DFT results

compound & symmetry & system & theory & remark & result \\
\hline
pristine TiN(100) & - & butyl(dimethylamino)dimethylsilane adsorbed, 1.16 nm² supercell & rev-vdW-DF2//r²SCAN+rVV10 & not checked against measurements; crowded by its periodic images & molecular adsorption energy (negative if bound) -1.24 eV \\
ZnInGaO4 & R3m & Be replacing Zn (Be_Zn) & DFT-r2SCAN & - & distance from the Be atom to its nearest neighbour, O (charge +3) 1.61 Å; displacement of the Be atom from the lattice site (charge +3) 0.68 Å; distance from the Be atom to its nearest neighbour, O (charge 0) 1.72 Å; displacement of the Be atom from the lattice site (charge 0) 0.05 Å \\
W(110) with 8.0×10¹⁴ cm⁻² F adsorbed on the terrace & - & etch step *WF4 + *F → WF5(g) (the W is an adatom, and takes F from the terrace), 1.13 nm² surface cell & RPBE//r²SCAN+rVV10 & not checked against measurements; a higher saddle may lie on the way; the open-shell product is less sure & overall barrier (largest rise from any state to a later one, desorption included) 2.07 eV \\
gas-phase dissociation InCl2(OMe) → InCl(OMe) + Cl & - & - & r²SCAN-D4//ωB97X-D3(BJ) & not checked against measurements & bond dissociation energy at 0 K 3.60 eV \\
low quartz (SiO2) & - & B replacing Si next to Mg replacing Si (B_Si–Mg_Si), charge 0, C1 symmetry, local vibrational mode: the 3rd highest of 4, in a phonon gap & DFT-r2SCAN & its lab check passed, but had no case like this; may lie within the host's longitudinal optical band & isotope shift of the harmonic wavenumber (¹⁰B in place of ¹¹B at the defect's B) 6.4 cm-1 \\
amorphous In-Ga oxide (In:Ga = 1:5) & - & H atom (neighbours Ga at 1.67 Å (which has 4 O), In at 2.08 Å (5 O); nearest O at 2.50 and 2.55 Å) at an O vacancy holding one H (charge -1; as H on metal; the missing O was bonded to 1 In and 3 Ga; nearest metals Ga at 1.5 Å, Ga at 2.1 Å, Ga at 2.1 Å, In at 2.3 Å and In at 3.5 Å) & HSE06 on r²SCAN geometries & such values missed their lab check, which had only other elements; a learned potential made the glass; metals trap two of the electrons, and in HSE06 such forms are almost never as stable as charge +1 & quadrupole coupling C_Q of ²H 0.077 MHz; field-gradient asymmetry η 0.02 \\
amorphous indium gallium zinc oxide with an atomic ratio of In:Ga:Zn = 4:2:3 & - & In atom (bonded to 5 O; 2.68 Å from the defect) at an O vacancy holding two H (charge +2; as one H on metal and a hydroxyl; the missing O was bonded to 4 In; nearest metals In at 2.1 Å, In at 2.3 Å, In at 2.6 Å, In at 2.6 Å and In at 3.3 Å) & DFT-r2SCAN & such values missed their lab check, which had only other elements; a learned potential made the glass; the sign means little, as η is near 1 & quadrupole coupling C_Q of ¹¹⁵In -320 MHz; field-gradient asymmetry η 0.94 \\
Si–Ge oxidation by HO2⁻(aq) in SiGe modeled as the SiF3-GeH3 cluster & - & stepwise oxidative pathway, 1 M etchant, 3 added explicit waters & ωB97M-V/SMD//B3LYP-D4 & this method missed its lab check & Gibbs energy of the reactant complex relative to the separated reactants (25 °C) 18.6 kJ/mol; Gibbs energy of the intermediate relative to the separated reactants (adduct, 25 °C) -54.3 kJ/mol; Gibbs energy of the second transition state relative to the separated reactants (Ge-O forms, Si-Ge breaks, O-O breaks and H transfer, 25 °C) -10.9 kJ/mol; Gibbs energy of the product complex relative to the separated reactants (25 °C) -528.5 kJ/mol \\
dissociation of [Zn(HSO4)(H2O)5]⁺ into [Zn(SO4)(H2O)5] and H⁺ in aqueous solution & - & ligand, in any protonation state: sulfate & PBE0-D3(BJ)/SMD//B3LYP-D4 with 12 explicit outer waters & the same calculation in ωB97M-V/SMD missed its lab check; the method's mean absolute error on like measurements is 2.2 log units & pKa at 25 °C -1.8 \\
pseudomorphic Zn film on Ru(0001) & - & - & r²SCAN+rVV10 & this method missed its lab check on wetting & energy per atom to add monolayer 1 from the unstrained bulk metal (negative if it wets) -0.83 eV; energy per atom to add monolayer 2 from the unstrained bulk metal -0.14 eV; energy per atom to add monolayer 3 from the unstrained bulk metal -0.06 eV; change in surface energy from the first monolayer, against the bulk metal -2.11 J/m²; binding energy per atom of the first monolayer against free atoms (positive if bound) 2.51 eV; energy per atom to bury the first monolayer under the substrate's top layer 0.92 eV \\
gaseous Zn(NEt2)⁺ & - & triplet, cation of: (diethylamido)zinc & B2GP-PLYP-D3(BJ)//ωB97X-D3(BJ) & the singlet is spin-contaminated, so the true gap is probably about twice this; the ion is at best metastable & electronic energy of the singlet relative to the triplet 0.12 eV \\
N on C's site with added H near the interface of SiO2 on 4H-SiC(11-20) & - & 2.4 Å into the 4H-SiC from interface 1 & DFT-HSE06 & one site in one model; the passivant doesn't stay bonded at the defect; its depth differs with its charge; not checked against measurements & binding energy (positive if bound) relative to a free H atom (Fermi level at the VBM of 4H-SiC) 2.25 eV \\